{"formula": "tetragonal Ag₂GeSiSr (100)", "sg": "I4mm", "case": "8.7 Å slab", "xc": "r2SCAN meta-GGA", "mean distance to the nearest neighbour [Å]": 2.617, "distance between the film's outermost nuclei [Å]": 7.115, "shortest distance between two atoms [Å]": 2.325}
{"formula": "orthorhombic As₆In₈PSb", "sg": "Fmm2", "case": "neutral In monovacancy (VIn) (next to 4 As), 32-atom supercell, referenced to the pure elements", "xc": "r2SCAN meta-GGA", "remark": "doubtful", "formation energy [eV]": 3.7}
{"formula": "trigonal CoPdNi₄ intermetallic", "sg": "P3m1", "xc": "SevenNet-0 (machine-learned potential)", "shear modulus (Hill average) [GPa]": 54.92, "Young's modulus (Hill average) [GPa]": 151.1, "elastic constant C11 [GPa]": 315.9, "elastic constant C12 [GPa]": 175.3, "elastic constant C13 [GPa]": 123.5, "elastic constant C33 [GPa]": 343.4}
{"formula": "Mg4Zn4S5Se3", "sg": "P3m1", "case": "neutral Zn vacancy (site 1 of 4), 48-atom cell", "xc": "r2SCAN+rVV10", "net spin moment of the cell [μB]": 2, "largest spin moment on one atom [μB]": 0.303}
{"formula": "monoclinic lanthanum selenide LaSe₂", "sg": "C2/m", "case": "Se-site As (AsSe) (next to 4 La and 1 Se), 1/16 substitution", "xc": "PET-OMat-S (machine-learned potential)", "remark": "doubtful: the cells may differ in a second way, such as a distortion that only some of them made, so their differences needn't come from the stated change", "substitution energy [eV]": 1.6}
{"formula": "triclinic Br₂ClIn", "sg": "P1", "case": "Cl-site Se (SeCl) (site 2 of 2), 1/8 substitution", "xc": "DFT-LDA", "net spin moment of the cell [μB]": 1, "largest spin moment on one atom [μB]": 0.889}
{"formula": "triclinic zinc antimonide Zn₃Sb₂ (100)", "sg": "P-1", "case": "12.7 Å slab", "xc": "WC", "electron affinity [eV]": 3.9}
{"formula": "La2ScAlO6", "sg": "P21/c", "case": "Pb substituting for Al, 1 in 4", "xc": "DFT-LDA", "remark": "doubtful", "net spin moment of the cell [μB]": 0.015, "largest spin moment on one atom [μB]": 0.003}
{"formula": "Ag₃Cu intermetallic", "case": "thin film exposing the (0001) face, ca. 9 Å thick", "xc": "r2SCAN meta-GGA", "density of states within about 0.2 eV of the Fermi level [states/eV per atom]": 0.202}
{"formula": "MgPd2Cu", "sg": "I4/mmm", "case": "Au substituting for Pd (site 1 of 2), 1 in 16", "xc": "BEEF-vdW", "density of states within about 0.4 eV of the Fermi level [states/eV per atom]": 0.251}
{"formula": "trigonal S₂Se₄TiZr₂", "sg": "P3m1", "case": "neutral Se monovacancy (VSe) (site 2 of 4), 36-atom supercell, referenced to the pure elements", "xc": "PET-MAD-S 1.6+D3(BJ) (machine-learned potential)", "formation energy [eV]": 3.3}
{"formula": "SrZnSb2", "sg": "P4/nmm", "case": "neutral Sb vacancy (8-fold site), 32-atom cell", "xc": "r2SCAN meta-GGA", "density of states within about 0.4 eV of the Fermi level [states/eV per atom]": 0.225}
{"formula": "rhombohedral TaRu₃ intermetallic", "sg": "R-3m", "case": "(0001) facet, 8.8 Å slab", "xc": "r2SCAN meta-GGA", "surface energy [J/m²]": 2.4}
{"formula": "rhombohedral Ag₃Cu₂Al₃ intermetallic", "sg": "R3m", "case": "(11-20) facet, 5.7 Å slab", "xc": "BEEF-vdW", "density of states within about 0.2 eV of the Fermi level [states/eV per atom]": 0.367}
{"formula": "tetragonal AgCu₄ intermetallic", "sg": "I4/mmm", "case": "(110) facet, 3.8 Å slab", "xc": "r2SCAN meta-GGA", "remark": "doubtful", "density of states within about 0.2 eV of the Fermi level [states/eV per atom]": 0.399}
{"formula": "monoclinic Al₂B₃Ga₂P₇", "sg": "Cm", "case": "neutral Ga-on-Al antisite defect (GaAl) (site 1 of 2), 42-atom simulation cell", "xc": "HSE06 hybrid DFT", "calculated widest gap near the Fermi level [eV]": 1.310, "calculated gap between filled and empty levels [eV]": 1.310}
{"formula": "monoclinic Se₂Te₂TiZr", "sg": "Pm", "case": "ultrathin sheet, 2L", "xc": "HISS", "calculated band gap [eV]": 0.0}
{"formula": "monoclinic barium zinc arsenide Ba₂ZnAs₂", "sg": "C2/c", "case": "Zn-site Au (AuZn), 1/6 substitution", "xc": "EV93", "remark": "doubtful", "net spin moment of the cell [μB]": 0.190, "largest spin moment on one atom [μB]": 0.009}
{"formula": "cubic calcium aluminum oxide Ca₃AlO", "sg": "Pm-3m", "case": "Ca-site Ta (TaCa), 1/24 substitution", "xc": "r2SCAN meta-GGA", "remark": "doubtful", "density of states within about 0.4 eV of the Fermi level [states/eV per atom]": 0.414}
{"formula": "BaSn2Te3", "sg": "P-1", "xc": "PET-OMAD-S (machine-learned potential)", "volume [Å³ per atom]": 35}
{"formula": "cubic yttrium indium nitride Y₆In₂N (111)", "sg": "Fm-3m", "case": "11.1 Å slab", "xc": "r2SCAN+D3(BJ)-ATM", "calculated band gap [eV]": 0.0}
{"formula": "rhombohedral F₂NpO₂", "sg": "R-3m", "case": "ultrathin sheet, 3L", "xc": "MS0", "ionization potential [eV]": 7.8}
{"formula": "tetragonal ordered Ba₁.₅Ca₀.₅Mg", "sg": "P4/mmm", "xc": "GGA-PBEsol", "density of states within about 0.4 eV of the Fermi level [states/eV per atom]": 1.162}
{"formula": "Ga2SSe2", "sg": "Cm", "case": "(010) surface, 9.4 Å film", "xc": "GGA-PBEsol", "electron affinity [eV]": 4.0}
{"formula": "orthorhombic C₂Fe₄GeSc₂Si", "sg": "Amm2", "xc": "BLYP", "remark": "doubtful: it includes the strain energy of another functional's geometry", "energy of mixing from ScFe2SiC and ScFe2GeC in the Cmcm structure [meV/atom]": 8.454}
{"formula": "monoclinic CHf₄N₄Nb", "sg": "Cm", "case": "neutral O interstitial defect (Oᵢ), 30-atom supercell, referenced to the pure elements", "xc": "MS-PBEl", "remark": "doubtful: it includes the strain energy of another functional's geometry", "formation energy [eV]": -0.3}
{"formula": "CaV2O5", "sg": "Pmmn", "xc": "SOGGA", "largest spin moment on one atom [μB]": 0.898}
{"formula": "orthorhombic CdS₃Te₂Zn₄", "sg": "Imm2", "xc": "r2SCAN+D3(BJ)", "calculated band gap [eV]": 1.1}
{"formula": "rhombohedral BaO₃Ti", "case": "Ba-site Ca (CaBa), 1/9 substitution", "xc": "SevenNet-0 (machine-learned potential)", "substitution energy [eV]": 0.2}
{"formula": "triclinic ordered Sn₀.₄Ge₀.₂Si₀.₄", "sg": "P-1", "case": "Ge-site As (AsGe), 1/6 substitution", "xc": "GGA-PBEsol", "substitution energy [eV]": 0.3}
{"formula": "MgScCu2Ga2", "sg": "P-3m1", "case": "(11-20) surface, 8.5 Å film", "xc": "vdW-DF3-opt1", "remark": "doubtful: it includes the strain energy of another functional's geometry", "surface energy [J/m²]": 1.5}
{"formula": "gamma′-Co₃Nb", "xc": "GGA-PBEsol", "density of states within about 0.4 eV of the Fermi level [states/eV per atom]": 1.070}